A 2D slab of CrSCl (two monolayers in the same orientation, chlorine above chromium) was studied in r2SCAN+rVV10, where its magnetization M equals 1.00 μB/atom.